First-principles data

Task: estimate the BEEF-vdW result for a Cr-for-Fe substitution in Co2FeNi [P4/mmm, no. 123] (1-in-8 replacement) (remark: doubtful).
Answer: D(E) averaged from about 0.4 eV below to about 0.4 eV above EF 0.966 states/eV per atom, DOS spin polarization near EF -44.58 %, net spin magnetic moment per cell 44.68 Bohr magnetons and highest spin magnetic moment among all atomic sites 2.634 Bohr magnetons

Task: estimate the r2SCAN+SOC result for AuPd14Zr [P4/mmm, no. 123].
Answer: D(E) averaged from about 0.4 eV below to about 0.4 eV above EF 1.139 states/eV per atom

Q: What does rVV10 give for Zr3TaS8 [R-3m]?
A: The D(E) averaged from about 0.4 eV below to about 0.4 eV above EF is 0.325 states/eV per atom, the modulus of rigidity (Hill average) is 20.24 GPa, the Hill-averaged Young's modulus is 52.18 GPa, the single-crystal elastic constant C11 is 134.7 GPa, the single-crystal elastic constant C12 is 29.56 GPa and the single-crystal elastic constant C13 is 14.21 GPa.

Q: What does r2SCAN meta-GGA give for a Zn-for-Si substitution in NpPd2Si2 [I4/mmm, no. 139] (1-in-10 replacement) (remark: not the ground state)?
A: The D(E) averaged from about 0.4 eV below to about 0.4 eV above EF is 0.790 states/eV per atom, the DOS spin polarization near EF is 26.20 %, the net spin magnetic moment per cell is 20.24 Bohr magnetons and the highest spin magnetic moment among all atomic sites is 3.752 Bohr magnetons.

Task: estimate the r2SCAN+SOC result for Au4Ba8Rh [R-3m, no. 166].
Answer: D(E) averaged from about 0.4 eV below to about 0.4 eV above EF 0.719 states/eV per atom

Task: estimate the r2SCAN+SOC result for a C-for-N substitution in AgHf2NZr [P2/m, no. 10] (1-in-6 replacement).
Answer: D(E) averaged from about 0.4 eV below to about 0.4 eV above EF 0.474 states/eV per atom

Q: What does DFT (PBEsol) give for a neutral missing Zr atom (site 2 of 2) in InZr3 [I4/mmm, no. 139] (36-atom simulation cell)?
A: The D(E) averaged from about 0.4 eV below to about 0.4 eV above EF is 0.989 states/eV per atom.

Task: estimate the r2SCAN meta-GGA result for a Sb-for-Rh substitution in L12 Rh3V (1-in-24 replacement).
Answer: D(E) averaged from about 0.4 eV below to about 0.4 eV above EF 0.752 states/eV per atom